First-principles data

When Au on Zn's site in zinc-blende ZnSe [F-43m] (net spin 2 μB at charge +1 and 1 μB at charge 0) is calculated with HSE06 (remark: such values missed their lab check), the ħΩ (charge +1, +1/0 configuration coordinate) is 7 meV, the E(q = 0, Req of q = +1) − E(q = 0, Req of q = 0) is 0.18 eV, the S (q = 0, from the q = +1 geometry) is 19, the ħΩ (charge 0, +1/0 configuration coordinate) is 7 meV and the FWHM at 0 K of the luminescence from electron capture by a centre of charge +1 is 0.12 eV. We ran HISS on V_Cd in zinc-blende CdTe [F-43m] (N↑ − N↓ equivalent to 1 μB at q = -1 and 0 μB at q = -2) (remark: one charge is never the lowest (negative U); such values missed their lab check) and found that its ħΩ (charge -1, -1/-2 configuration coordinate) is 7 meV, its E(q = -2, Req of q = -1) − E(q = -2, Req of q = -2) is 0.42 eV, its S (q = -2, from the q = -1 geometry) is 53, its ħΩ (charge -2, -1/-2 configuration coordinate) is 7 meV and its FWHM at 0 K of the luminescence from electron capture by a centre of charge -1 is 0.15 eV. When B_Si in β-SiC (N↑ − N↓ equivalent to 1 μB at q = 0 and 0 μB at q = -1) is calculated with r²SCAN (remark: such values missed their lab check), the ħΩ (charge 0, 0/-1 configuration coordinate) is 37 meV, the E(q = -1, Req of q = 0) − E(q = -1, Req of q = -1) is 1.00 eV, the S (q = -1, from the q = 0 geometry) is 13 and the ħΩ (charge -1, 0/-1 configuration coordinate) is 75 meV. We ran DD-r2SCAN on Ga_Ti in rutile TiO2 (N↑ − N↓ equivalent to 1 μB at q = 0 and 0 μB at q = -1) (remark: depends on the cell's size; such values missed their lab check) and found that its ħΩ (charge 0, 0/-1 configuration coordinate) is 28 meV, its E(q = -1, Req of q = 0) − E(q = -1, Req of q = -1) is 1.40 eV, its S (q = -1, from the q = 0 geometry) is 40, its ħΩ (charge -1, 0/-1 configuration coordinate) is 31 meV and its FWHM at 0 K of the luminescence from electron capture by a centre of charge 0 is 0.54 eV. We ran HSE06 on the (Ga_Zn–Zn_Ga) defect complex in InGaZnO4 [P2/m] (ordered-cation model, N↑ − N↓ equivalent to 1 μB at q = +1 and 0 μB at q = 0, q = +1 not in its lowest-energy configuration but a metastable one) (remark: such values missed their lab check) and found that its ħΩ (charge +1, +1/0 configuration coordinate) is 22 meV, its E(q = 0, Req of q = +1) − E(q = 0, Req of q = 0) is 1.06 eV, its S (q = 0, from the q = +1 geometry) is 30, its ħΩ (charge 0, +1/0 configuration coordinate) is 30 meV and its FWHM at 0 K of the luminescence from electron capture by a centre of charge +1 is 0.51 eV. When the (V_Ga–H_i) defect complex in monoclinic Ga2O3 (Ga site, CN = 4 (O), d_avg = 1.84 Å, M = 1 μB (q = -1), 0 μB (q = -2), metastable at q = -1) is calculated with r²SCAN (remark: such values missed their lab check), the ħΩ (charge -1, -1/-2 configuration coordinate) is 30 meV, the E(q = -2, Req of q = -1) − E(q = -2, Req of q = -2) is 1.05 eV, the S (q = -2, from the q = -1 geometry) is 23, the ħΩ (charge -2, -1/-2 configuration coordinate) is 40 meV and the FWHM at 0 K of the luminescence from electron capture by a centre of charge -1 is 0.57 eV. When Cl on As's site in zinc-blende GaAs [F-43m] (net spin 1 μB at charge +1 and 0 μB at charge 0) is calculated with DD-r2SCAN (remark: one charge is never the lowest (negative U); one vibration describes it poorly; such values missed their lab check), the ħΩ (charge +1, +1/0 configuration coordinate) is 11 meV, the S (q = 0, from the q = +1 geometry) is 40 and the ħΩ (charge 0, +1/0 configuration coordinate) is 16 meV. We ran HSE06 on Zn on Mg's site in MgO [Fm-3m] (net spin 1 μB at charge +1 and 0 μB at charge 0) (remark: such values missed their lab check) and found that its ħΩ (charge +1, +1/0 configuration coordinate) is 52 meV, its E(q = 0, Req of q = +1) − E(q = 0, Req of q = 0) is 0.91 eV, its S (q = 0, from the q = +1 geometry) is 13, its ħΩ (charge 0, +1/0 configuration coordinate) is 62 meV and its FWHM at 0 K of the luminescence from electron capture by a centre of charge +1 is 0.63 eV. When the (Al_Ga–Be_Ga) defect complex in wurtzite GaN [P6_3mc] (N↑ − N↓ equivalent to 1 μB at q = 0 and 0 μB at q = -1) is calculated with r²SCAN (remark: one charge would lose its carrier to a band; such values missed their lab check), the ħΩ (charge 0, 0/-1 configuration coordinate) is 27 meV, the E(q = -1, Req of q = 0) − E(q = -1, Req of q = -1) is 0.99 eV, the S (q = -1, from the q = 0 geometry) is 18, the ħΩ (charge -1, 0/-1 configuration coordinate) is 51 meV and the FWHM at 0 K of the luminescence from electron capture by a centre of charge 0 is 0.47 eV. We ran HSE06 on La_Zr in ordered Hf0.5Zr0.5O2 [Pc] (N↑ − N↓ equivalent to 2 μB at q = +1 and 1 μB at q = 0) (remark: the same atoms are lower as another defect; such values missed their lab check) and found that its ħΩ (charge +1, +1/0 configuration coordinate) is 29 meV, its E(q = 0, Req of q = +1) − E(q = 0, Req of q = 0) is 1.41 eV, its S (q = 0, from the q = +1 geometry) is 38, its ħΩ (charge 0, +1/0 configuration coordinate) is 32 meV and its FWHM at 0 K of the luminescence from electron capture by a centre of charge +1 is 0.60 eV. When the (Mg_Hf–H_i) defect complex in monoclinic HfO2 (N↑ − N↓ equivalent to 0 μB at q = +1 and 1 μB at q = 0) is calculated with HISS (remark: one charge is never the lowest (negative U); one vibration describes it poorly; such values missed their lab check), the ħΩ (charge +1, +1/0 configuration coordinate) is 83 meV and the ħΩ (charge 0, +1/0 configuration coordinate) is 29 meV. When Li_Be in wurtzite BeO [P6_3mc] (N↑ − N↓ equivalent to 1 μB at q = 0 and 0 μB at q = -1) is calculated with HISS (remark: such values missed their lab check), the ħΩ (charge 0, 0/-1 configuration coordinate) is 83 meV, the E(q = -1, Req of q = 0) − E(q = -1, Req of q = -1) is 1.73 eV, the S (q = -1, from the q = 0 geometry) is 16, the ħΩ (charge -1, 0/-1 configuration coordinate) is 101 meV and the FWHM at 0 K of the luminescence from electron capture by a centre of charge 0 is 0.98 eV. We ran r²SCAN on N_O in rhombohedral LaAlO3 (total magnetization (μB): 0 for q = +3, 1 for q = +2, metastable minimum for q = +3) (remark: one charge is never the lowest (negative U); one charge would lose its carrier to a band; one vibration describes it poorly; such values missed their lab check) and found that its ħΩ (charge +3, +3/+2 configuration coordinate) is 47 meV and its ħΩ (charge +2, +3/+2 configuration coordinate) is 35 meV. We ran HSE06 on Sr_Zr in monoclinic ZrO2 (N↑ − N↓ equivalent to 1 μB at q = +1 and 0 μB at q = 0) (remark: the same atoms are lower as another defect; such values missed their lab check) and found that its ħΩ (charge +1, +1/0 configuration coordinate) is 28 meV, its E(q = 0, Req of q = +1) − E(q = 0, Req of q = 0) is 1.45 eV, its S (q = 0, from the q = +1 geometry) is 41, its ħΩ (charge 0, +1/0 configuration coordinate) is 32 meV and its FWHM at 0 K of the luminescence from electron capture by a centre of charge +1 is 0.56 eV.